Computed values

When BaLa4Co5O15 (#2) is calculated with r²SCAN+U, the nearest neighbours (Co–O) is 1.84 Å, the nearest neighbours (La–O) is 2.43 Å and the nearest neighbours (Ba–O) is 2.64 Å.
When W3Mn3C (#227) is calculated with r2SCAN meta-GGA, the nearest neighbours (W–C) is 2.12 Å and the nearest neighbours (Mn–Mn) is 2.44 Å.
We ran r2SCAN meta-GGA on D019 Ti3Ga and found that its nearest neighbours (Ti–Ti) is 2.77 Å and its nearest neighbours (Ti–Ga) is 2.81 Å.
When LaRhCuGaSn (#129) is calculated with r2SCAN meta-GGA, the nearest neighbours (Rh–Ga) is 2.44 Å, the nearest neighbours (Cu–Ga) is 2.51 Å, the nearest neighbours (Rh–Sn) is 2.67 Å and the nearest neighbours (La–Cu) is 3.25 Å.
When IrPtGa2 (P4/mmm) is calculated with r2SCAN meta-GGA, the nearest neighbours (Ir–Ga) is 2.62 Å and the nearest neighbours (Pt–Ga) is 2.73 Å.
We ran r2SCAN meta-GGA on TaNi4P2 (#136) and found that its nearest neighbours (Ni–P) is 2.18 Å and its nearest neighbours (Ta–P) is 2.67 Å.
We ran r2SCAN meta-GGA on Nd6IrO12 (R-3) and found that its nearest neighbours (Ir–O) is 1.96 Å and its nearest neighbours (Nd–O) is 2.30 Å.
We ran r2SCAN meta-GGA on Sc2Pt6B (#166) and found that its nearest neighbours (Pt–B) is 2.11 Å and its nearest neighbours (Sc–Pt) is 2.84 Å.
We ran r²SCAN+rVV10 on Sr3RhP2 (#62) and found that its nearest neighbours (Rh–P) is 2.45 Å, its nearest neighbours (Sr–Rh) is 3.01 Å and its nearest neighbours (Sr–P) is 3.05 Å.
We ran r²SCAN+rVV10 on Ba2SmInTe5 (#36) and found that its nearest neighbours (In–Te) is 2.74 Å, its nearest neighbours (Sm–Te) is 3.03 Å and its nearest neighbours (Ba–Te) is 3.47 Å.
We ran r2SCAN meta-GGA on Rb2TlMgF5 (Immm) and found that its nearest neighbours (Mg–F) is 2.00 Å, its nearest neighbours (Rb–F) is 2.76 Å and its nearest neighbours (Tl–F) is 2.99 Å.
We ran r2SCAN meta-GGA on BaSr2Sn3O9 (#5) and found that its nearest neighbours (Sn–O) is 2.05 Å, its nearest neighbours (Sr–O) is 2.53 Å and its nearest neighbours (Ba–O) is 2.66 Å.
We ran r²SCAN+rVV10 on AgCuTiTe3 (#12) and found that its nearest neighbours (Cu–Te) is 2.58 Å, its nearest neighbours (Ti–Te) is 2.66 Å and its nearest neighbours (Ag–Te) is 2.73 Å.
We ran r2SCAN meta-GGA on LaHfIn6 (P4/mmm) and found that its nearest neighbours (Hf–In) is 3.15 Å, its nearest neighbours (In–In) is 3.15 Å and its nearest neighbours (La–In) is 3.28 Å.
When Mo2SbSe2 (#11) is calculated with r2SCAN meta-GGA, the nearest neighbours (Mo–Se) is 2.45 Å and the nearest neighbours (Mo–Sb) is 2.91 Å.
We ran r2SCAN meta-GGA on CoMnS3 (P-1) and found that its nearest neighbours (Co–S) is 2.23 Å and its nearest neighbours (Mn–S) is 2.26 Å.
We ran r2SCAN meta-GGA on CdCm6Si2S14 (P3) and found that its nearest neighbours (Si–S) is 2.09 Å, its nearest neighbours (Cd–S) is 2.66 Å and its nearest neighbours (Cm–S) is 2.84 Å.
We ran r²SCAN+rVV10 on C12H36I4O6S6Zn (#148) and found that its nearest neighbours (H–C) is 1.09 Å, its nearest neighbours (O–S) is 1.53 Å, its nearest neighbours (Zn–O) is 2.10 Å, its nearest neighbours (I–I) is 2.91 Å and its nearest neighbours (H–I) is 2.97 Å.
When Fe3(P2O7)2 (#14) is calculated with r²SCAN+U, the nearest neighbours (P–O) is 1.49 Å and the nearest neighbours (Fe–O) is 1.93 Å.
We ran r²SCAN+U on CsMn2P6O18 (#2) and found that its nearest neighbours (P–O) is 1.48 Å, its nearest neighbours (Mn–O) is 1.92 Å and its nearest neighbours (Cs–O) is 3.30 Å.
When SrPbTi2O6 (Amm2) is calculated with r2SCAN meta-GGA, the nearest neighbours (Ti–O) is 1.79 Å, the nearest neighbours (Pb–O) is 2.48 Å and the nearest neighbours (Sr–O) is 2.67 Å.
When RbKCuCl4 (#11) is calculated with r²SCAN+rVV10, the nearest neighbours (Cu–Cl) is 2.20 Å, the nearest neighbours (K–Cl) is 3.08 Å and the nearest neighbours (Rb–Cl) is 3.27 Å.
When Ba8In2Bi (#12) is calculated with r2SCAN meta-GGA, the nearest neighbours (Ba–In) is 3.52 Å and the nearest neighbours (Ba–Bi) is 3.65 Å.
We ran r²SCAN+rVV10 on K2LiTiAs2 (#72) and found that its nearest neighbours (Ti–As) is 2.55 Å, its nearest neighbours (Li–As) is 2.72 Å and its nearest neighbours (K–Li) is 3.39 Å.
When LaRh2Al9 (#191) is calculated with r2SCAN meta-GGA, the nearest neighbours (Rh–Al) is 2.31 Å and the nearest neighbours (La–Al) is 3.52 Å.
We ran r2SCAN meta-GGA on Sr2PdZnN (#11) and found that its nearest neighbours (Zn–N) is 1.91 Å, its nearest neighbours (Pd–Zn) is 2.46 Å and its nearest neighbours (Sr–N) is 2.51 Å.
We ran r²SCAN+U+rVV10 on CuPO3F·2H2O (#14) and found that its nearest neighbours (H–O) is 0.98 Å, its nearest neighbours (P–O) is 1.50 Å, its nearest neighbours (P–F) is 1.57 Å and its nearest neighbours (Cu–O) is 1.91 Å.
When Zr2Cu2Au (P4/mbm) is calculated with r2SCAN meta-GGA, the nearest neighbours (Cu–Cu) is 2.44 Å, the nearest neighbours (Zr–Cu) is 2.67 Å and the nearest neighbours (Cu–Au) is 2.73 Å.
When V3GaAl (#12) is calculated with r2SCAN meta-GGA, the nearest neighbours (V–V) is 2.53 Å, the nearest neighbours (Ga–Ga) is 2.55 Å and the nearest neighbours (V–Al) is 2.63 Å.
When antifluorite Rb2O is calculated with r²SCAN+rVV10, the nearest neighbours (Rb–O) is 2.90 Å.
We ran r²SCAN+rVV10 on C11H14AuCl4NOS (#2) and found that its nearest neighbours (Au–Cl) is 2.29 Å.
We ran r2SCAN meta-GGA on YbCo6Ge6 (#191) and found that its nearest neighbours (Co–Ge) is 2.44 Å, its nearest neighbours (Ge–Ge) is 2.44 Å and its nearest neighbours (Yb–Ge) is 2.70 Å.